Task: estimate the SevenNet-0 (machine-learned potential) result for Ga7P2As3Sb2 (R3m).
Answer: G_H 22.12 GPa, VRH-averaged elastic modulus E 58.30 GPa, single-crystal elastic constant C11 84.42 GPa, single-crystal elastic constant C12 37.37 GPa, single-crystal elastic constant C13 34.38 GPa and single-crystal elastic constant C33 99.37 GPa